First-principles data

## CBr3F (Pnma), (121) surface
r2SCAN+rVV10 results
surface energy σ: 0.12 J m-2

## Ca (Im-3m), (100) surface
DFT-r2SCAN results
surface energy σ: 0.50 J m-2

## AsClF2 (Ama2), (010) surface
DFT-r2SCAN results
surface energy σ: 0.02 J m-2

## HfZrW4 (F-43m), (331) surface
DFT-r2SCAN results
surface energy σ: 3.35 J m-2

## TcMo₇ (P4/mmm), (312) slab
DFT-r2SCAN results
surface energy σ: 3.06 J m-2

## Fe₅DyB₂ (Immm), (112) slab
DFT-r2SCAN results
surface energy σ: 2.43 J m-2

## BeMo₂ (I4/mcm), (001) slab
DFT-r2SCAN results
surface energy σ: 3.26 J m-2

## Al₃Ta₂Hf₂ (P6/mmm), (101̄2) slab
DFT-r2SCAN results
surface energy σ: 2.36 J m-2

## In₄Ni₂Mn (P4/mmm), (201) slab
DFT-r2SCAN results
surface energy σ: 1.11 J m-2

## MgAl2Te4 (I-4), (211) surface
r2SCAN+rVV10 results
surface energy σ: 0.56 J m-2

## Ag₂Li₂Na (P4/mmm), (201) slab
DFT-r2SCAN results
surface energy σ: 0.43 J m-2

## MgBi₄S₇ (Cm), (311̄) slab
r2SCAN+rVV10 results
surface energy σ: 0.51 J m-2

## TiY₃N₄ (Cmmm), (010) slab
DFT-r2SCAN results
surface energy σ: 1.09 J m-2

## Ga₄PtNi₃ (R3), (011̄2) slab, nonmagnetic calculation
DFT-r2SCAN results
surface energy σ: 1.59 J m-2

## BaSrMgWO6 (F-43m), (111) surface
DFT-r2SCAN results
surface energy σ: 1.30 J m-2

## thallium antimonide (P6₃mc), (101̄1) slab
DFT-r2SCAN results
remark: perhaps lowered by a distortion
surface energy σ: 0.28 J m-2

## thallium dodecahydro-closo-dodecaborate (Fm3̄), (331) slab
r2SCAN+rVV10 results
surface energy σ: 0.16 J m-2

## tantalum arsenide (I4₁md), (107) slab
DFT-r2SCAN results
surface energy σ: 2.15 J m-2

## Zr₈ZnN₄ (I4/m), (100) slab
DFT-r2SCAN results
surface energy σ: 1.77 J m-2

## CuNa₃O₂ (Ibam), (112) slab
DFT-r2SCAN results
surface energy σ: 0.53 J m-2

## Ga₅Mn₂ (P4/mbm), (110) slab
DFT-r2SCAN results
surface energy σ: 1.08 J m-2

## antiperovskite TlY₃C, (110) slab
DFT-r2SCAN results
surface energy σ: 1.34 J m-2

## AlGe₃C₃N (Pm), (001) slab
DFT-r2SCAN results
remark: may be polar
surface energy σ: 1.94 J m-2

## Co₈TaTi₃ (R3m), (112̄3) slab
DFT-r2SCAN results
surface energy σ: 2.67 J m-2